Within HSE06 on r²SCAN geometries, an O atom (bonded to 1 In, 1 Ga and 2 Zn; to 2 In, 1 Ga and 1 Zn without the defect; 3.13 Å from the defect) at an O vacancy (charge +2; the missing O was bonded to 1 In, 1 Ga and 1 Zn; nearest metals Zn at 1.8 Å, In at 2.3 Å, Ga at 2.5 Å, Ga at 3.5 Å and In at 4.0 Å) in a-InGaZnO4 at a low density of 5.24 g/cm³ (remark: such values missed their lab check; a learned potential made the glass; includes a lasting rearrangement of the glass) is found to have a nuclear quadrupole coupling constant C_Q of ¹⁷O of -2.73 MHz.
An O atom (bonded to 1 In and 3 Zn; 2.82 Å from the defect) at interstitial H (charge -1; as H on metal; nearest metals Zn at 1.7 Å, In at 1.8 Å, Zn at 2.7 Å, Zn at 2.8 Å and Zn at 3.0 Å) in amorphous In-Ga-Zn-O (In:Ga:Zn = 2:1:3) was studied in LAK on r²SCAN geometries (remark: such values missed their lab check; a learned potential made the glass; usually not the lowest form at this charge; includes a lasting rearrangement of the glass), where its nuclear quadrupole coupling constant C_Q of ¹⁷O equals -3.02 MHz.